DFT results

According to DFT (r2SCAN), interstitial O near the interface of amorphous HfO2 on amorphous InGaZnO4 (0.7 Å into the amorphous InGaZnO4 from interface 2, bonded to 1 Hf + 1 In + 1 O at charge +1, bonded to 2 Hf + 1 In at charge -2) (remark: one site in one model; shallow levels aren't counted) has a most stable defect charge state with the Fermi energy at the amorphous InGaZnO4 valence-band edge of 1 e and a q at EF = E_CBM of amorphous InGaZnO4 of 0.00 e.

At the hybrid DFT (HSE06) level, extra O atom at an interstitial site near the amorphous Al2O3/amorphous InGaZnO4 interface (depth of 4.4 Å in amorphous InGaZnO4 from interface 1, 2 O neighbor(s) in charge state +2, 2 Ga and 1 Zn neighbor(s) in charge state -2) (remark: one site in one model; shallow levels aren't counted; includes a wider rearrangement of the stack; the defect moves or rebonds away from this site; its depth differs with its charge) shows a most stable defect charge state with the Fermi energy at the amorphous InGaZnO4 valence-band edge of 2 e and a q at EF = E_CBM of amorphous InGaZnO4 of -2 e.

According to TASK, interstitial In near a-SiO2 on a-InGaZnO4, model 2 (3.7 Å deep in the amorphous SiO2 measured from interface #2, number of O bonds 4 for charge +3 e and 1 for charge +1 e) (remark: one site in one model; shallow levels aren't counted; includes a wider rearrangement of the stack) has a most stable defect charge state with the Fermi energy at the amorphous InGaZnO4 valence-band edge of 3 e and a q at EF = E_CBM of amorphous InGaZnO4 of 1 e.